Simulation summary

r²SCAN run on As1 Ba1 Na1 O4 (space group No. 156) finished: formation energy relative to the convex hull = 17 meV atom⁻¹, energy of cohesion = 4.73 eV per atom, density = 4.66 g/cm^3
r2SCAN+rVV10 shifted to the HSE06 gap run on Ag1 Bi1 Cl5 K1 (space group No. 15) finished: refractive index at 589 nm at 16° to the c axis = 1.94, index of refraction at 589 nm along a principal axis tilted 34° from a = 1.98, refractive index at 589 nm for light polarized along b = 1.99
r²SCAN run on Mg1 Pt2 Sr1 Zr1 (space group No. 119) finished: interband contribution to ε2 at 3 eV = 12, interband contribution to ε2 at 5 eV = 8.7
r2SCAN+rVV10 run on Ga2SnTe4 (space group Cccm) finished: cell volume per atom = 31.0 A^3/atom